zinc-blende ZnS [F-43m], Sn on Zn's site, net spin 1 μB at charge +1 and 0 μB at charge 0 / HSE06 + one-dimensional multiphonon theory (remark: other routes probably dominate; such values missed their lab check badly, and real capture can be far faster) / electron trapping cross-section at 300 K, direct multiphonon mechanism, trap charge +1 before capture: 2.3e-21 cm² / electron trapping cross-section at 150 K, direct multiphonon mechanism, trap charge +1 before capture: 1.2e-23 cm² / electron trapping cross-section at 450 K, direct multiphonon mechanism, trap charge +1 before capture: 8.6e-20 cm² / electron capture coefficient Cn at 300 K by direct multiphonon capture, initial charge state +1: 6e-14 cm³/s / apparent activation energy for thermally activated electron capture, from σn(T) near 300 K, capture at charge +1: 0.23 eV
monoclinic (P21/c) Hf0.5Zr0.5O2 with Ga on 9.38% of the cation sites and V on 9.38% of the cation sites, stress-free, one quasi-random Hf13Zr13Ga3V3O64 cell / HSE06 (remark: not checked against measurements) / smallest of the three pseudocubic lattice parameters: 5.087 Å / intermediate pseudocubic lattice constant: 5.096 Å / largest pseudocubic lattice parameter: 5.358 Å
O substituting for Se in free-standing monolayer 1T-SnSe2 / r2SCAN+rVV10 (remark: a lower bound, as the guest's own compounds aren't counted; not checked against measurements) / E_form of the neutral defect, Sn-rich, O reference: O2 gas: -1.97 eV / E_form of the neutral defect, Se-rich, O reference: O2 gas: -1.42 eV
CsCl-type PdLu / r2SCAN + Boltzmann transport (remark: this method missed its lab check) / λ_mfp at 295 K, from ρλ/ρe-ph: 10.8 nm / electronic mean free path at 295 K, weighted by contribution to the current: 11.1 nm